First-principles data

Q: What does r2SCAN give for Y2CoGaC in P4/mmm?
A: The average atomic basin volume of yttrium from Bader analysis is 15.7 Å^3, the average atomic basin volume of cobalt from Bader analysis is 16.9 Å^3, the average atomic basin volume of gallium from Bader analysis is 29.4 Å^3 and the average atomic basin volume of carbon from Bader analysis is 14.0 Å^3.

Task: estimate the r2SCAN+rVV10 result for SrAu2SiTe4 in I222.
Answer: barycentre of the filled part of the Te 5p band referenced to the valence band edge Ev -3.21 eV